Simulation summary

Calculations on CsGaSn2F8 (space group P-1) with r2SCAN yield a distance to the next valence band of 1.13 eV.

With r2SCAN, we obtain for GaMgSn4 (space group P21/c) a quadrupole coupling size (Ga) of 12.6 MHz and a highest NQR line (Ga) of 7.20 MHz.